Computed values

[DFT (LDA)] rocksalt NbC, -0.75% uniaxial strain along [001]: density of states within about 0.2 eV of the Fermi level = 0.356 states/eV per atom, mean Fermi velocity = 8.269 10⁵ m/s, Drude plasma energy (mean over directions) = 7.660 eV, Drude plasma energy (in the basal plane) = 7.636 eV, Drude plasma energy (along c) = 7.708 eV, resistivity times mean free path, ρλ (mean over directions) = 6.996 10⁻¹⁶ Ω m²
[DFT-r2SCAN] RuRhAgCu (space group F-43m): density of states within about 0.2 eV of the Fermi level = 0.814 states/eV per atom, mean Fermi velocity = 3.706 10⁵ m/s, spin polarisation near the Fermi level = -53.53 %, largest spin moment on one atom = 1.964 μB
[DFT (LDA)] VZr2N3 (space group I4/mmm), on the lattice of HfZr2N3: density of states within about 0.2 eV of the Fermi level = 0.589 states/eV per atom, spin polarisation near the Fermi level = 29.67 %, largest spin moment on one atom = 0.757 μB
[DFT (LDA)] YAl2Si2 (space group P-3m1): density of states within about 0.2 eV of the Fermi level = 0.323 states/eV per atom
[DFT-PBE] Ru3Ir (space group P-6m2): density of states within about 0.2 eV of the Fermi level = 0.756 states/eV per atom, mean Fermi velocity = 6.114 10⁵ m/s
[AM05] B2 YMg: density of states within about 0.2 eV of the Fermi level = 1.247 states/eV per atom, mean Fermi velocity = 2.895 10⁵ m/s
[SCAN] tetragonal HfH2: density of states within about 0.2 eV of the Fermi level = 0.165 states/eV per atom, mean Fermi velocity = 5.282 10⁵ m/s
[DFT-PBEsol] Au (space group Fm-3m): density of states within about 0.2 eV of the Fermi level = 0.284 states/eV per atom, mean Fermi velocity = 13.39 10⁵ m/s, shear modulus (Hill average) = 24.31 GPa, Young's modulus (Hill average) = 69.73 GPa, elastic constant C11 = 194.6 GPa, elastic constant C12 = 167.4 GPa [experimental value: shear modulus = 27.6 GPa, Young's modulus = 81 GPa (fcc), C11 = 194 GPa (single crystal), C12 = 157 GPa (single crystal, 298 K, adiabatic)]
[DFT-PBE] Nb3TaN4 (space group P-6m2): density of states within about 0.2 eV of the Fermi level = 0.192 states/eV per atom
[DFT-PBEsol] ScAg2Mg (space group Fm-3m): density of states within about 0.2 eV of the Fermi level = 0.678 states/eV per atom, mean Fermi velocity = 5.160 10⁵ m/s, shear modulus (Hill average) = 31.73 GPa, Young's modulus (Hill average) = 84.47 GPa, elastic constant C11 = 105.3 GPa, elastic constant C12 = 72.35 GPa
[DFT-PBEsol] hcp Cd: density of states within about 0.2 eV of the Fermi level = 0.280 states/eV per atom, mean Fermi velocity = 12.08 10⁵ m/s
[SCAN] MoRuNiAl (space group P4mm): density of states within about 0.2 eV of the Fermi level = 0.703 states/eV per atom, mean Fermi velocity = 3.874 10⁵ m/s, Drude plasma energy (mean over directions) = 4.940 eV, Drude plasma energy (in the basal plane) = 5.469 eV, Drude plasma energy (along c) = 3.662 eV, resistivity times mean free path, ρλ (mean over directions) = 8.835 10⁻¹⁶ Ω m²
[DFT-PBEsol] ordered Hf0.5Zr1.5AlC (space group P3m1): density of states within about 0.2 eV of the Fermi level = 0.327 states/eV per atom, shear modulus (Hill average) = 100.2 GPa, Young's modulus (Hill average) = 240.9 GPa, elastic constant C11 = 281.2 GPa, elastic constant C12 = 67.74 GPa, elastic constant C13 = 68.26 GPa
[DFT-r2SCAN] β-NiZn (space group Pm-3m): density of states within about 0.2 eV of the Fermi level = 0.565 states/eV per atom, mean Fermi velocity = 4.546 10⁵ m/s
[DFT-r2SCAN] LaB6 (space group Pm-3m): density of states within about 0.2 eV of the Fermi level = 0.125 states/eV per atom
[optB88-vdW] Pt5GaP (space group P4/mmm): density of states within about 0.2 eV of the Fermi level = 0.166 states/eV per atom
[DFT-PBE] Ti2AlC MAX phase, +1.5% biaxial strain in the (0001) plane, other dimensions held: density of states within about 0.2 eV of the Fermi level = 0.348 states/eV per atom, energy relative to the unstrained cell = 6.614 meV/atom, mean in-plane stress, positive in tension = 5.115 GPa
[vdW-DF-cx] RuIr (space group P-6m2): density of states within about 0.2 eV of the Fermi level = 0.900 states/eV per atom
[r²SCAN+SOC] tetragonal LaC2 (space group I4/mmm), -1.2% biaxial strain in the (001) plane: density of states within about 0.2 eV of the Fermi level = 0.322 states/eV per atom, mean Fermi velocity = 7.581 10⁵ m/s, energy relative to the unstrained cell = 3.518 meV/atom, mean in-plane stress, positive in tension = -2.797 GPa
[PBE+D3] beta-LiAg (space group Pm-3m): density of states within about 0.2 eV of the Fermi level = 0.287 states/eV per atom
[DFT-r2SCAN] AuCd-type MoPt: density of states within about 0.2 eV of the Fermi level = 0.650 states/eV per atom, mean Fermi velocity = 4.072 10⁵ m/s, Drude plasma energy (mean over directions) = 5.197 eV, resistivity times mean free path, ρλ (mean over directions) = 10.03 10⁻¹⁶ Ω m²
[DFT (LDA)] TaRuN (space group P4/nmm): density of states within about 0.2 eV of the Fermi level = 0.706 states/eV per atom
[DFT-r2SCAN] NbSiC2 (space group P63mc): density of states within about 0.2 eV of the Fermi level = 0.415 states/eV per atom
[BLYP] rocksalt YS (space group Fm-3m): density of states within about 0.2 eV of the Fermi level = 0.493 states/eV per atom, mean Fermi velocity = 8.247 10⁵ m/s, Drude plasma energy (mean over directions) = 6.418 eV, resistivity times mean free path, ρλ (mean over directions) = 10.38 10⁻¹⁶ Ω m²